First-principles data

| Crystal | Space group | Method | Remark | Magnetic moment [μB/atom] |
|---|---|---|---|---|
| trigonal Ac3Ge2C12 | P-3m1 | r2SCAN+D4 | - | 0.0 |
| hexagonal PbPt2NiSb2 | P6_3/mmc | r²SCAN | - | 0.0 |
| cubic CuRhNi6 | Fm-3m | r²SCAN | - | 0.6 |
| tetragonal SnPt5CoSc | P4/mmm | r²SCAN | - | 0.0 |
| tetragonal ZnMg4O5 | I4/m | r²SCAN | - | 0.0 |
| monoclinic VTiLa2O6 | P2_1/c | r2SCAN+U | - | 0.0 |
| Tl7RuP8O16F16 | C2/m | r2SCAN+rVV10 | the magnetic order is undecided | 0.1 |
| rhombohedral TaScYb2O6 | R3 | r²SCAN | - | 0.0 |
| tetragonal BaB2C2 | P4/mbm | r²SCAN | - | 0.0 |
| tetragonal CuK2AsS4 | I-4 | HSE | - | 0.0 |
| Bi5Nb2O12 | C2/m | r²SCAN | - | 0.0 |
| monoclinic CdCu2GeTe3Se | Cm | HSE06+D3 | - | 0.0 |
| rhombohedral Zr4Se3S5 | R3m | r2SCAN+rVV10 | - | 0.0 |
| triclinic MnGd16Si7O40 | P1 | r²SCAN | the magnetic order is undecided | 0.3 |
| Na2BaHgTe2 | P-3m1 | r2SCAN+rVV10 | - | 0.0 |
| trigonal Ir20Ca9Ba | P-3m1 | r²SCAN | - | 0.0 |
| NaLi2Ti8Ga9 | P4/nmm | r2SCAN+rVV10 | - | 0.0 |
| rhombohedral Y3O | R-3c | r²SCAN | - | 0.0 |
| monoclinic Se4S | C2 | r²SCAN | - | 0.0 |
| LiCa5V3O9 | Cm | HSE | the magnetic order is undecided | 0.1 |
| monoclinic InSe2 | C2/m | r2SCAN+rVV10 | - | 0.0 |
| orthorhombic Ta4Hf2SrN10 | Amm2 | r²SCAN | - | 0.0 |
| rhombohedral CsAsS | R-3 | r2SCAN+rVV10 | - | 0.0 |
| monoclinic Ir5Ba6Te16 | C2/m | r²SCAN | - | 0.0 |
| rhombohedral BaLi4Sb2 | R-3m | r2SCAN+rVV10 | - | 0.0 |
| orthorhombic Al3ZrY5Si6 | Cmmm | r²SCAN | - | 0.0 |
| monoclinic V2NiPbO8 | C2/m | r2SCAN+U | - | 0.0 |
| rhombohedral Zr3Sc4O12 | R-3 | HSE | - | 0.0 |
| cubic CrTa3C4 | Pm-3m | r²SCAN | the magnetic order is undecided | 0.3 |
| orthorhombic Ti2Sc3Ge3 | Cmcm | r²SCAN | the magnetic order is undecided | 0.2 |
| triclinic SnTi8Ge16O47 | P1 | HSE | - | 0.0 |
| tetragonal Ba2Si2Te | I-42d | r²SCAN | - | 0.0 |